With GFN1-xTB (tight binding), we obtain for titanium (Ti) (Fm3̄m) (at 2 GPa) an enthalpy relative to the P6/mmm phase of -163.6 meV atom⁻¹.